Computed values

- Ti2Ag (space group I4/mmm), +1.5% uniaxial strain along [110]: PET-OMat-S (machine-learned potential) (remark: without LO-TO splitting) top zone-centre optical mode 284 cm⁻¹
- ordered Mg0.25Cd0.25Zn0.5O (space group P3m1), -1.5% biaxial strain in the (0001) plane, other dimensions held: DFT (LDA) directional harmonic mean hole mass ⟨1/mh*⟩⁻¹ 0.382 m_e
- SnHf5N8 (space group R-3m): MACE-MPA-0 (machine-learned potential) volume per atom 13.2 Å³ per atom
- ordered PtGe0.5Si0.5 (space group P4/mmm): DFT-PBE (remark: doubtful) lattice parameter a 3.016 Å, lattice constant c 6.966 Å
- Cd2SnS3 (space group P-3m1): DFT-PBEsol formation enthalpy -0.53 eV atom⁻¹
- Ta2VN3 (space group P-6), -1.5% biaxial strain in the (0001) plane: DFT-PBEsol strain energy 10.38 meV per atom, half-trace of the in-plane stress tensor (compression negative) -10.70 GPa
- TaSiAs (space group P4/nmm): DFT (LDA) average DOS within approximately ±0.2 eV of the Fermi level 0.234 states/eV per atom
- La4O3Se3 (space group P2/m): MACE-MPA-0 (machine-learned potential) (remark: without LO-TO splitting) top zone-centre optical mode 352 cm⁻¹
- ordered SrTi0.5Hf0.5O3 (space group Amm2): MACE-MPA-0 (machine-learned potential) formation enthalpy -3.40 eV atom⁻¹
- Ge3Sc2Se3Te3 (space group C2/m), +1.6% uniaxial strain along [001], other dimensions held: DFT-PBE calculated minimum direct band gap 0.591 eV
- Sc2Se3 (space group R-3m): PET-OMat-S+D3(BJ) (machine-learned potential) (remark: without LO-TO splitting) top zone-centre optical mode 294 cm⁻¹
- RbHg2AsSe (space group I-4m2): DFT (LDA) formation enthalpy -0.29 eV atom⁻¹
- GaN (space group P6_3/mmc): PBE0 calculated minimum direct band gap 3.416 eV; vs experimental value: GaN (2H, P63mc): band gap 3.39 eV (300 K)
- Ag5CuSn2 (space group Pmm2), +1.5% uniaxial strain along [100]: DFT (r2SCAN) average DOS within approximately ±0.2 eV of the Fermi level 0.277 states/eV per atom, strain energy 0.909 meV per atom, uniaxial tensile stress (negative in compression) 1.020 GPa
- Pt3NiGe2Si2 (space group Pm): DFT-PBEsol average DOS within approximately ±0.2 eV of the Fermi level 0.302 states/eV per atom
- Ta2AgAl (space group Pmmm): PET-OMat-S (machine-learned potential) formation enthalpy 0.04 eV atom⁻¹
- YInAlN3 (space group Imm2): HSE06@PBE calculated minimum direct band gap 2.422 eV
- Rb2TeCl3Br3 (space group R3m), +1.5% uniaxial strain along [11-20]: DFT-PBEsol (remark: doubtful) directional harmonic mean hole mass ⟨1/mh*⟩⁻¹ 1.956 m_e
- TiNb2MoCo8 (space group P-4m2), -1% biaxial strain in the (100) plane: PET-OMat-S (machine-learned potential) volume per atom 12.2 Å³ per atom
- spinel Ni3O4: DFT-PBEsol formation enthalpy -0.89 eV atom⁻¹
- LaScB2O6 (space group R-3), +0.75% uniaxial strain along [11-20]: SCAN calculated E_gap 5.31 eV
- MgCd2CoO4 (space group R3m): CHGNet 0.3.0 (machine-learned potential) (remark: not the ground state) volume per atom 14.5 Å³ per atom
- ordered Hf0.75Zr0.25N (space group Imm2), +2% uniaxial strain along [010], other dimensions held: DFT-PBE average DOS within approximately ±0.2 eV of the Fermi level 0.273 states/eV per atom, strain energy 7.567 meV per atom, uniaxial tensile stress (negative in compression) 10.20 GPa
- ordered Hg0.5Zn0.5S (space group P3m1): DFT-PBEsol bulk modulus 66 GPa
- CaMgO2 (space group R-3m): rigid-ion Morse (force field) ΔE vs. P4/mmm order -81.58 meV per atom
- LuCo3P2 (space group P6/mmm): DFT (LDA) (remark: doubtful: it includes the strain energy of another functional's geometry) formation enthalpy -0.91 eV atom⁻¹
- TlCl (space group Fm-3m): AM05 calculated E_gap 2.42 eV; vs experimental value: TlCl (cubic, Pm-3m): band gap 3.2 eV
- Ga4Al2P5Sb (space group Cm): MACE-MPA-0 (machine-learned potential) formation enthalpy -0.41 eV atom⁻¹
- L11 PtCu (space group R-3m): EAM (force field) volume per atom 12.8 Å³ per atom
- D019 Ti3In: DFT (r2SCAN) mass density 5.959 g/cm³, mean nearest-neighbour distance 2.929 Å, lattice parameter a 5.903 Å, lattice constant c 4.773 Å, average of the 12 shortest interatomic distances from the In site 2.945 Å; vs experimental value: a = 5.89 Å (D0_19 (Ni3Sn type), 298 K, X-ray diffraction)
- ordered Hf0.5Ti0.5NbCN (space group P3m1), +2% uniaxial strain along [11-20]: DFT-PBE calculated E_gap 0.00 eV
- ordered Mg0.5Zn0.5O (space group P3m1), -1% biaxial strain in the (10-10) plane: HSE06@PBE calculated E_gap 3.47 eV; vs experimental value: Mg0.5Zn0.5O (alloy): band gap 4.5 eV (film, metastable solid solution)